Ba3In2Ge4 (C2/m) by DFT-r2SCAN → ω_p 3.20 eV, root-mean-square Fermi velocity 5.20 ×10⁵ m/s, ρ·λ 25.8 ×10⁻¹⁶ Ω m², lowest free-carrier plasma energy 2.84 eV, largest intraband plasma frequency 3.59 eV, figure of merit ρλ along the optimal transport axis 21.0 ×10⁻¹⁶ Ω m²
cubic Gd₄PtCd (No. 216) by DFT-r2SCAN → avg. Bader charge (Gd) 0.94 e, avg. Bader charge (Pt) -2.43 e, avg. Bader charge (Cd) -1.33 e